crystal, space group, functional, remark, result
Ti₈VSb₂, "Immm, #71", r2SCAN meta-GGA, -, titanium 3d occupation number per atom 3.0; E_F-referenced center of mass of the occupied Ti 3d partial DOS -1.34 eV; vanadium 3d occupation number per atom 4.0; E_F-referenced center of mass of the occupied V 3d partial DOS -1.33 eV; antimony 5s occupation number per atom 1.5; E_F-referenced center of mass of the occupied Sb 5s partial DOS -10.73 eV
La₂PtCu, "Amm2, #38", r2SCAN meta-GGA, -, wavelength of the dip in reflectivity 460 nm; reflectivity at the bottom of the spectral dip 38 %
K₅Li₂PrF₁₀, "Pnma, #62", r2SCAN meta-GGA, 4f levels left out, distance to the convex hull 0.0 meV/atom; mass density 3.27 g/cm^3
Ba₂Pd₆SiSb, "R3̄m, #166", r2SCAN meta-GGA, -, Sb quadrupolar coupling magnitude 58.7 MHz; highest pure quadrupole resonance frequency of antimony 17.6 MHz
CsNd₂CuSe₄, "Cmcm, #63", r2SCAN+rVV10 shifted to the HSE06 gap, -, a-axis refractive index at 589 nm 2.76; b-axis refractive index at 589 nm 2.62; refractive index along the c axis at 589 nm 2.86
Rh₃Cu₅, "Cmmm, #65", r2SCAN meta-GGA, -, DOS at the Fermi level 0.84 per eV per atom
Fe₂Ta₂O₇, "C2/m, #12", r2SCAN+U, -, average Bader volume per Fe atom 10.7 Å³; average Bader volume per Ta atom 10.6 Å³; average Bader volume per O atom 15.8 Å³
CsKSiOS₂, "P1̄, #2", r2SCAN meta-GGA, -, r2SCAN-calculated gap in the absence of spin-orbit effects 3.96 eV
Ag₂Nb₄O₇(SeO₃)₄, "P1̄, #2", r2SCAN meta-GGA, -, B/G 1.90; v_l 4.77 km s⁻¹; transverse acoustic velocity 2.66 km s⁻¹; Debye velocity 2.96 km s⁻¹; Debye temperature 361 K; κ_min 0.94 W m-1 K-1
ErCuS₂, "Pnma, #62", GW (G0W0@r2SCAN), -, quasiparticle weight at the valence band maximum 0.72; QP weight at the CBM 0.79
Ni3(AsO4)2, Cmce, r2SCAN+U, -, B/G 1.98; v_l 6.77 km s⁻¹; transverse acoustic velocity 3.72 km s⁻¹; Debye velocity 4.15 km s⁻¹; Debye temperature 564 K; κ_min 1.6 W m-1 K-1
Ba₈Au₂Ga, "Cm, #8", r2SCAN meta-GGA, -, shortest Ba–Au bond length 3.24 angstrom; shortest Ba–Ga bond length 3.38 angstrom
Tl2BaSe2, R-3m, r2SCAN+rVV10 shifted to the HSE06 gap, -, theoretical absorption onset relative to the band gap 0.48 eV; energy at which direct absorption first reaches 10 per micrometre 2.99 eV; direct absorption coefficient at 589 nm 0.00 per μm; theoretical maximum power conversion efficiency of a 0.5 μm thick solar cell from direct absorption 12.2 %
Nb5VPt2, P-4m2, r2SCAN meta-GGA, -, elastic tensor component C11 398 GPa; elastic tensor component C12 127 GPa; elastic tensor component C13 114 GPa; elastic tensor component C33 390 GPa; elastic tensor component C44 75.1 GPa; elastic tensor component C66 71.0 GPa
KAu₅, "P6/mmm, #191", r2SCAN meta-GGA, -, DOS at the Fermi level 0.22 per eV per atom
Hf₂ON₂, "P1, #1", HSE06 hybrid DFT, -, theoretical smallest valence-to-conduction band separation at the same k-point 3.24 eV; theoretical band gap with SOC 3.18 eV; theoretical min. direct gap (incl. SOC) 3.24 eV
La₄CuN₂, "Cmcm, #63", r2SCAN meta-GGA, -, average volume per atom 23.1 Å^3/atom
RhSnSbO6, P42nm, r2SCAN meta-GGA, -, theoretical band-gap energy 1.30 eV
K₂CdPuS₄, "P2/m, #10", r2SCAN+rVV10, -, average volume per atom 25.0 Å^3/atom
Fe6AlSi5, Immm, r2SCAN meta-GGA, -, average Bader volume per Fe atom 11.6 Å³; average Bader volume per Al atom 3.8 Å³; average Bader volume per Si atom 10.0 Å³
FeP₂TeO₈, "P1̄, #2", r2SCAN+U, -, electron band mass 2.40 mₑ
GaRh5S8, F-43m, HSE06 hybrid DFT, -, theoretical band-gap energy 0.35 eV
Ca₂MnCrO₆, "P1̄, #2", r2SCAN+U, -, bulk elastic modulus 195 GPa
InNbO₄ (indium niobate), "Cmmm, #65", r2SCAN shifted to the HSE06 gap, -, a-axis refractive index at 589 nm 2.31; b-axis refractive index at 589 nm 2.06; refractive index along the c axis at 589 nm 2.32